an In monomer at a close-packed step on Cu(100) was studied in transition-state theory on RPBE with r2SCAN+rVV10's prefactor (remark: the same calculation in r2SCAN+rVV10 missed its lab check on barriers), where its terrace diffusion hop rate per path at 25 °C equals 1.8e+09 s⁻¹, its terrace diffusion hop rate per path at 100 °C equals 7.5e+09 s⁻¹, its terrace diffusion hop rate per path at 250 °C equals 3.8e+10 s⁻¹ and its terrace diffusion hop rate per path at 400 °C equals 9.2e+10 s⁻¹.
Within transition-state theory on RPBE with r2SCAN+rVV10's prefactor, Bi/Ag(111) (single adatom, B step, triangular microfacet) (remark: the same calculation in r2SCAN+rVV10 missed its lab check on barriers; only a scale, as the barrier is under 3 kT) is found to have a terrace diffusion hop rate per path at 25 °C of 4.2e+11 s⁻¹, a terrace diffusion hop rate per path at 100 °C of 5.2e+11 s⁻¹, a terrace diffusion hop rate per path at 250 °C of 6.6e+11 s⁻¹ and a terrace diffusion hop rate per path at 400 °C of 7.6e+11 s⁻¹.
a single Mg adatom at a type-A step edge (square microfacet) of Ir(111) was studied in transition-state theory on r2SCAN+rVV10 (remark: this method missed its lab check on barriers; only a scale, as the barrier is under 3 kT), where its terrace diffusion hop rate per path at 250 °C equals 2e+11 s⁻¹ and its terrace diffusion hop rate per path at 400 °C equals 3.7e+11 s⁻¹.
In/Pt(111) (single adatom, B step, triangular microfacet) was studied in transition-state theory on RPBE with PBEsol's prefactor (remark: the same calculation in r2SCAN+rVV10 missed its lab check on barriers; the program warned about an electronic state), where its terrace diffusion hop rate per path at 25 °C equals 4.9e+10 s⁻¹.
a single Cu adatom at a type-A step edge (square microfacet) of Pd(111) was studied in transition-state theory on PBEsol (remark: the same calculation in r2SCAN+rVV10 missed its lab check on barriers; only a scale, as the barrier is under 3 kT), where its terrace diffusion hop rate per path at 250 °C equals 1.4e+11 s⁻¹ and its terrace diffusion hop rate per path at 400 °C equals 2.6e+11 s⁻¹.
Within transition-state theory on RPBE with r2SCAN+rVV10's prefactor, In/Al(111) (single adatom, B step, triangular microfacet) (remark: the same calculation in r2SCAN+rVV10 missed its lab check on barriers; only a scale, as the barrier is under 3 kT) is found to have a terrace diffusion hop rate per path at 25 °C of 2.8e+11 s⁻¹, a terrace diffusion hop rate per path at 100 °C of 3.7e+11 s⁻¹, a terrace diffusion hop rate per path at 250 °C of 5e+11 s⁻¹ and a terrace diffusion hop rate per path at 400 °C of 5.9e+11 s⁻¹.
Within transition-state theory on PBEsol, a Sb monomer at a close-packed step on V(110) (remark: the same calculation in r2SCAN+rVV10 missed its lab check on barriers; only a scale, as the barrier is under 3 kT) is found to have a terrace diffusion hop rate per path at 250 °C of 1.1e+11 s⁻¹ and a terrace diffusion hop rate per path at 400 °C of 1.9e+11 s⁻¹.
a single Mo adatom at a close-packed step of Nb(110) was studied in transition-state theory on RPBE with PBEsol's prefactor (remark: the same calculation in r2SCAN+rVV10 missed its lab check on barriers; the adatom is metastable, as it's lower once it enters or rearranges the surface; the slab's magnetism may be an artefact), where its terrace diffusion hop rate per path at 25 °C equals 2.4e+06 s⁻¹, its terrace diffusion hop rate per path at 100 °C equals 3.6e+07 s⁻¹, its terrace diffusion hop rate per path at 250 °C equals 7.9e+08 s⁻¹ and its terrace diffusion hop rate per path at 400 °C equals 4.4e+09 s⁻¹.
Within transition-state theory on RPBE with r2SCAN+rVV10's prefactor, a single Au adatom at an A step (with a square microfacet) of Re(0001) (remark: the same calculation in r2SCAN+rVV10 missed its lab check on barriers) is found to have a terrace diffusion hop rate per path at 25 °C of 2.5e+09 s⁻¹, a terrace diffusion hop rate per path at 100 °C of 9e+09 s⁻¹ and a terrace diffusion hop rate per path at 250 °C of 3.8e+10 s⁻¹.
Co/Mg(0001) (single adatom, B step, triangular microfacet) was studied in transition-state theory on r2SCAN+rVV10 (remark: this method missed its lab check on barriers; the search for paths was incomplete; the adatom is metastable, as it's lower once it enters or rearranges the surface; a saddle lies slightly off the traced path; only a scale, as the barrier is under 3 kT), where its terrace diffusion hop rate per path at 25 °C equals 1.5e+12 s⁻¹, its terrace diffusion hop rate per path at 100 °C equals 1.7e+12 s⁻¹, its terrace diffusion hop rate per path at 250 °C equals 1.8e+12 s⁻¹ and its terrace diffusion hop rate per path at 400 °C equals 1.9e+12 s⁻¹.
Within transition-state theory on r2SCAN+rVV10 with PBEsol's prefactor, a single Hf adatom at an A step (with a square microfacet) of Hf(0001) (remark: this method missed its lab check on barriers; the slab's magnetism may be an artefact; only a scale, as the barrier is under 3 kT) is found to have a terrace diffusion hop rate per path at 25 °C of 1e+11 s⁻¹, a terrace diffusion hop rate per path at 100 °C of 1.6e+11 s⁻¹, a terrace diffusion hop rate per path at 250 °C of 2.7e+11 s⁻¹ and a terrace diffusion hop rate per path at 400 °C of 3.6e+11 s⁻¹.
Within transition-state theory on RPBE, a single Hf adatom at a type-A step edge (square microfacet) of Ni(111) (remark: the same calculation in r2SCAN+rVV10 missed its lab check on barriers; only a scale, as the barrier is under 3 kT) is found to have a terrace diffusion hop rate per path at 100 °C of 1.1e+11 s⁻¹, a terrace diffusion hop rate per path at 250 °C of 2.4e+11 s⁻¹ and a terrace diffusion hop rate per path at 400 °C of 3.7e+11 s⁻¹.
a single Ta adatom at a close-packed step of fcc Co(100) was studied in transition-state theory on RPBE (remark: the same calculation in r2SCAN+rVV10 missed its lab check on barriers; the adatom is metastable, as it's lower once it enters or rearranges the surface), where its terrace diffusion hop rate per path at 25 °C equals 0.28 s⁻¹, its terrace diffusion hop rate per path at 100 °C equals 100 s⁻¹, its terrace diffusion hop rate per path at 250 °C equals 86000 s⁻¹ and its terrace diffusion hop rate per path at 400 °C equals 3.6e+06 s⁻¹.